DFT results

r²SCAN+U gives NaFePtO4 (space group Pmc2_1) a largest atomic moment of 3.97 μB, a magnetisation of 0.00 T and a lead of parallel spins over the best other order of -4 meV per magnetic atom.
r²SCAN+U predicts that K4ZnMnV4O14 (space group C2/m) (remark: the magnetic order is undecided) has a largest atomic moment of 4.19 μB, a magnetisation of 0.14 T and a lead of parallel spins over the best other order of 0.0 meV per magnetic atom.